## Cu2ZnGeTe2S2 (C2)
hybrid DFT (HSE06) results
lattice thermal conductivity along the most conductive direction at 300 K from the Boltzmann transport equation with HSE06: 5.61 W/(m K)

## tetragonal Al2Nb3 (P4/mbm, #127)
DFT (r2SCAN) results
r2SCAN λ⟨ω²⟩ with spin-orbit correction where applied: 115 meV²
Allen-Dynes logarithmic average frequency ω_ln (r2SCAN, any SOC correction included): 19.7 meV

## tetragonal Ga7Cu2Ru(102) surface (P4/mnc, #128)
DFT (r2SCAN) results
electron work function: 4.36 eV

## hexagonal Ga2Pt3Na (P6/mmm, #191)
DFT (r2SCAN) results
magnetization M: 0.00 μ_B/atom